DFT results

yavapaiite-type BaHfP₂O₈, ε = +1.5% along [001], all other strain components zero / GGA-PBEsol / E_strain 1.132 meV atom⁻¹ / uniaxial stress (tension positive) 1.608 GPa
Rh₃Al₅ (P-6m2) / optB86b-vdW / ΔE_f -0.6 eV per atom
Mn₄Al₃Si (P4/mmm), biaxially strained by +2.25% in the (001) plane / PBEsol+DMFT / largest lasting magnetic moment of any d shell in the paramagnetic regime 2.069 Bohr magnetons / largest unscreened (instantaneous) d-shell local moment 2.623 Bohr magnetons
BaSrFe₂O₆ (Fm-3m) / HSE / ΔE_f -2.0 eV per atom
Sc₂GeTe (P6₃/mmc) / r²SCAN / unit-cell edge length a 4.020 Å / length of lattice vector c 13.38 Å / theoretical density 5.146 g/cm^3 / mean nearest-neighbor separation 2.800 Å / smallest separation between any scandium atom and another atom 2.733 Å
Ti₅Pd (Cmmm) / BEEF-vdW / ΔE_f -0.2 eV per atom
Cd2Hg2ZnSe5 (Cm), +0.75% biaxial strain in the (001) plane / PET-OMAD-S (machine-learned potential) (remark: without LO-TO splitting) / highest phonon wavenumber at q = 0 (without LO–TO splitting) 206 cm^-1
RuPt₂ (I4/mmm) / GAM / theoretical band gap 0.0 eV
L12 VIr₃ / HISS / mean density of states in a window of roughly ±0.2 eV centred on E_F 0.297 states/eV per atom / ⟨v_F⟩ 7.494 10⁵ m/s
MgLu3O (Pm-3m) / MACE-MPA-0 (machine-learned potential) / ΔE_f -1.2 eV per atom
CuPN2 (I-42d) / AM05 / average volume per atom 10 Å³/atom
SrAg₂Te₂ (Fmmm) / r²SCAN / average volume per atom 28 Å³/atom
Cu2ZnSnS4 (I-4), +2% uniaxial strain along [001] / GW (G0W0@r²SCAN) / theoretical band gap 0.9 eV
Zr₂VMn (R-3m) / r²SCAN (remark: doubtful) / G_VRH 27.36 GPa / VRH-averaged elastic modulus E 73.93 GPa / elastic stiffness constant C11 134.9 GPa / elastic stiffness constant C12 64.93 GPa / elastic stiffness constant C13 47.65 GPa / elastic stiffness constant C33 154.4 GPa
LiYPtSi (F-43m) / DFT-LDA / ΔE_f -0.9 eV per atom
WMoRh₆ (P-6m2) / MACE-MPA-0 (machine-learned potential) / elastic stiffness constant C44 123.4 GPa / ν_VRH 0.295 / polycrystalline longitudinal sound velocity 6.293 km s⁻¹ / transverse wave speed c_T in a polycrystalline solid 3.395 km s⁻¹ / Debye temperature Θ_D from the average sound velocity 464.5 K
KTlS₃ (Cmc2₁) / BEEF-vdW / average volume per atom 29 Å³/atom
Ti₃Mo₃Ge₂Si (P-62m), +1% strain applied along the [0001] axis / r²SCAN / average volume per atom 15 Å³/atom
ZnCd₂HgS₄ (P-42m) / HSE / theoretical density 5.333 g/cm^3 / mean nearest-neighbor separation 2.438 Å / unit-cell edge length a 5.779 Å / length of lattice vector c 5.772 Å / average distance between Cd and its 4 nearest neighbours 2.542 Å / average distance between Zn and its 4 nearest neighbours 2.372 Å
Mg3N2 (P63/mmc) / HSE (remark: without LO-TO splitting) / highest phonon wavenumber at q = 0 (without LO–TO splitting) 696 cm^-1
CdY2ScC (P4/mmm) / r²SCAN / average volume per atom 22 Å³/atom
chalcopyrite ZnSnAs2 (I-42d) / GW (G0W0@HSE06) / theoretical band gap 0.8 eV; vs experiment: band gap 0.73 eV
RhCu2In (I-4m2) / HISS / theoretical band gap 0.0 eV
B2NP (I-42d) / SOGGA11 / static ε_r 9